Computed values

With r²SCAN, we obtain for Mn2O6Ti in P4_2/mnm a mean linear thermal expansion at 300 K in the full quasi-harmonic approximation by r2SCAN of 5.4 10⁻⁶/K, a share of the positive part of the expansion at 300 K that modes with a negative Grüneisen parameter cancel, by r2SCAN of 3 % and a ratio of the lattice thermal conductivity to the linear expansion at 300 K in r2SCAN of 3.79 MW/m.
With r²SCAN, we obtain for ScVCrGa in F-43m a mean linear thermal expansion at 300 K in the full quasi-harmonic approximation by r2SCAN of 16.9 10⁻⁶/K and a share of the positive part of the expansion at 300 K that modes with a negative Grüneisen parameter cancel, by r2SCAN of 0.00 %.
Calculations on Ge3Nd2Zn6 in P-62m with r²SCAN yield a mean linear thermal expansion at 300 K in the full quasi-harmonic approximation by r2SCAN of 18.4 10⁻⁶/K, a share of the positive part of the expansion at 300 K that modes with a negative Grüneisen parameter cancel, by r2SCAN of 0.00 % and a product of Young's modulus and the square of r2SCAN's mean linear expansion at 300 K of 39.3 J/(m³ K²).
With r2SCAN+rVV10, we obtain for BaNi2 in P2_1/m a mean linear thermal expansion at 300 K in the full quasi-harmonic approximation by r2SCAN of 10.6 10⁻⁶/K and a share of the positive part of the expansion at 300 K that modes with a negative Grüneisen parameter cancel, by r2SCAN with dispersion forces of 7 %.